DFT results

MACE-MPA-0+D3(BJ) (machine-learned potential) gives As4In2MgSn (#121) (under an applied pressure of 2 GPa) a V/N of 27 Å3/atom.